Calculated properties

Compound & Case & Theory & Remark & Reverse activation barrier from the separately adsorbed products [eV] \\
\hline
reaction H2* + I* → HI* + H* on Al-terminated Al3Ta(110) precovered with 6.5 I per nm² & 1.4 nm² cell & RPBE//rev-vdW-DF2 & the surface itself rearranges; the layer rearranges into a lower form than its reference; the layer has a lower arrangement that the search missed; the layer rearranges into a higher form than its reference, and a lower one may exist; only an estimate, as no saddle converged & 1.49 \\